{"compound": "4H-SiC", "space_group": "P6₃mc, #186", "system": "defect pair of As incorporated on the Si sublattice and P incorporated on the Si sublattice, minimum-energy configuration at every charge state", "method": "r2SCAN", "remark": "not checked against measurements", "minimum principal component of the elastic dipole tensor for q = 0 (positive = expansive) [eV]": 3.2, "intermediate eigenvalue of the elastic dipole tensor in charge state 0 (positive for lattice expansion) [eV]": 4.3, "highest principal component of the elastic dipole tensor, P_max (charge state 0, positive for expansion of the host) [eV]": 16.9}
{"compound": "alpha-quartz SiO2", "space_group": "P3221", "system": "Ga on Si's site next to Mg on Si's site, in its lowest form at each charge", "method": "r2SCAN", "remark": "the pair may not be bound; the supercell may bias an open shell's anisotropy; not checked against measurements", "lowest diagonal component of the elastic dipole tensor in its principal axes, for charge state -2 and a Fermi level at the valence band edge (positive if it swells the crystal) [eV]": 1.0, "intermediate principal value of the elastic dipole tensor (positive = expansive) for charge state -2, Fermi level at the VBM [eV]": 4.1, "P_1 in the -2 charge state for E_F = E_v (elastic dipole principal values ordered P_1 ≥ P_2 ≥ P_3, positive for dilatation of the crystal) [eV]": 10.0}
{"compound": "monoclinic HfO₂", "space_group": "P2₁/c, #14", "system": "defect pair of In incorporated on the Hf sublattice and Mg incorporated on the Hf sublattice, minimum-energy configuration at every charge state", "method": "DD-r²SCAN", "remark": "the pair may not be bound; not checked against measurements", "lowest diagonal component of the elastic dipole tensor in its principal axes, for charge state -3 and a Fermi level at the valence band edge (positive if it swells the crystal) [eV]": 1.1, "intermediate principal value of the elastic dipole tensor (positive = expansive) for charge state -3, Fermi level at the VBM [eV]": 5.8, "P_1 in the -3 charge state for E_F = E_v (elastic dipole principal values ordered P_1 ≥ P_2 ≥ P_3, positive for dilatation of the crystal) [eV]": 17.6}